| crystal | symmetry | system | theory | remark | result |
|---|---|---|---|---|---|
| gas-phase reaction Mo(cyclo[CH2CHCHCHCHCHCH])(CO)2 + SiH3NHSiH3 → MoH(cyclo[CH2CHCHCHCHCHCH])(N(SiH3)2)(CO)2 | - | second reactant: a molecular model of an imide bridge; surface modeled: silicon nitride | transition-state theory with Eckart tunneling on ωB97M-V//ωB97X-D3(BJ) | not checked against measurements | log10 k_HPL at 100 °C (k in cm³/molecule/s) -16.5; log10 k_HPL at 200 °C (k in cm³/molecule/s) -16.4; log10 k_HPL at 300 °C (k in cm³/molecule/s) -16.3; log10 k_HPL at 400 °C (k in cm³/molecule/s) -16.2 |
| diamond cubic silicon | - | H–N defect pair (Hᵢ–N_Si), charge 0, C3v symmetry, local vibrational mode: the highest of 3, mainly a stretch of Si-H | r2SCAN | - | fractional contribution of the defect's hydrogen atom to the kinetic energy of the mode 0.97; kinetic energy distribution (KED) fraction for one silicon atom 1.47 Å from the defect's hydrogen 0.03; tilt of the defect H atom's oscillation direction away from ⟨111⟩ 0 degrees |
| Br₂/W(110), clean surface | - | coverage 0.88 per nm², reacted: split into 2 × Br (on W), 1 Br-Br bond opened | r2SCAN+rVV10 | - | shortest adsorbate–surface Br–W distance 2.64 Å |
| atomic F adsorbed on GaN(0001), with three Cl for every four top Ga atoms | - | 0.95 adsorbates per nm² | r2SCAN+rVV10 | the slab has an unscreened polarization field; at best metastable, as a reacted form is lower in r2SCAN+rVV10 | shortest adsorbate–surface F–Ga distance 1.78 Å |
| cleavage of the Si–Si bond in the Si cluster model SiH₂(OH)-SiH(SiH₃)₂ by aqueous F⁻ | - | 1 M etchant, 3 more waters treated explicitly, associative channel | ωB97M-V/SMD//B3LYP-D4 | this method missed its lab check | ΔG(separated reactants → reactant complex) at 25 °C 21.1 kJ/mol; Gibbs free energy of the first transition state (Si-F bond formation) relative to the separated reactants at 25 °C 35.8 kJ/mol; Gibbs free energy of the first intermediate (adduct) relative to the separated reactants at 25 °C 29.3 kJ/mol; G_rel of intermediate 2 after bond scission and attachment of a new group to the center (25 °C, reference: separated reactants) 17.4 kJ/mol; TS3 free energy referenced to the free reactants (H transfer, 25 °C) 29.8 kJ/mol; relative Gibbs energy of the post-reaction complex (25 °C, separated reactants as zero) -59.0 kJ/mol |
| reaction CH₂CH* + O* → C₂H₂* + OH* on the Pt(111) surface | - | - | optB88-vdW//rev-vdW-DF2 | not checked against measurements | reaction energy for separately adsorbed reactants and products 0.05 eV |
| gaseous RhH(CO)4 | - | name: tetracarbonylhydridorhodium | binary-encounter-Bethe (BEB) theory on Hartree-Fock orbitals with an ωB97M-V threshold | not checked against measurements; Hartree-Fock's electronic state may differ from DFT's | electron-impact TICS at 70 eV 15.0 Å²; electron-impact TICS at 100 eV 15.4 Å²; electron-impact TICS at 200 eV 13.2 Å²; electron-impact TICS at 500 eV 8.31 Å²; electron-impact TICS at 1000 eV 5.18 Å² |
| zinc-blende GaP | F-43m | Y on Ga's site, neutral, 1e20 defects/cm³ | PBEsol (partly with r2SCAN force constants) + T-matrix and Boltzmann transport | the same calculation in r2SCAN missed its lab check; from a small supercell, whose images affect the defect strongly | κL reduction at 300 K 69 %; Δ(1/κ) at 300 K 23 m K/kW |